First-principles data

W2MoCrN4 (P-3m1), Ni_Cr center, 1/4 substitution by vdW-DF-cx (remark: doubtful: it includes the strain energy of another functional's geometry) -> substitution energy 1.30 eV
Mg3CdZn2O6 (P3m1), H_i⁰ center, 36-atom simulation cell by PBE -> calculated widest gap near the Fermi level 0.555 eV, calculated gap between filled and empty levels 0.000 eV
Ba3MgNb2O9 (P-3m1), V_O⁰ center (next to 2 Nb), 30-atom simulation cell by PBEsol -> calculated widest gap near the Fermi level 2.073 eV, calculated gap between filled and empty levels 0.000 eV
HfZr2TaS8, sheet by PBE -> work function 5.29 eV
TiNbRu2(110) slab (P4/mmm), t_film = 4.3 Å by PBEsol -> mean distance to the nearest neighbour 2.541 Å, distance between the film's outermost nuclei 2.220 Å, shortest distance between two atoms 2.531 Å
Hf3ZrS7Se (P1), vanadium-for-hafnium substitution (site 2 of 3), 1/6 substitution by HSE06 (remark: doubtful) -> net spin moment of the cell 1 μB, largest spin moment on one atom 1.373 μB
β-MoSi2, Mo_Si⁰ center, 27-atom simulation cell by AM05 -> calculated gap between filled and empty levels 0.000 eV
CoPI (Pca21) by LDA (remark: doubtful: it includes the strain energy of another functional's geometry) -> formation energy -0.19 eV/atom
CsTlClBr(110) slab (P4mm), t_film = 6.9 Å by PBEsol -> calculated smallest direct gap 3.591 eV
Ge5Si7 (Cm), neutral Si vacancy (site 6 of 7), 36-atom cell by PBEsol -> mean outward shift of the defect site's first shell of neighbours -0.254 Å, largest shift of a host atom 0.388 Å
TiP-type HfP by PBEsol -> volume 17.5 Å³/atom
GeSi2O6 (C2), N_O center (site 3 of 3), 4.17% N-doped by AM05 -> calculated widest gap near the Fermi level 3.079 eV, calculated gap between filled and empty levels 0.719 eV
Hf3N2O3 (Cmcm), Nb_Hf center (next to 2 N and 4 O), 1/12 substitution by revPBE -> net spin moment of the cell 1 μB, largest spin moment on one atom 0.700 μB
SnGeO4(100) slab (Cmmm), t_film = 12.9 Å by revTPSS -> electron affinity 7.06 eV
layered LiCoO2 (R-3m) by HSE06 -> calculated smallest direct gap 4.267 eV
ZrNbZn2(010) slab (Amm2), t_film = 6.3 Å by PBE -> work function 3.59 eV